First-principles data

Calculations on CuPt-ordered In2AsSb with PBE+rVV10L yield an E − E(P4mm) of -103.8 meV atom⁻¹.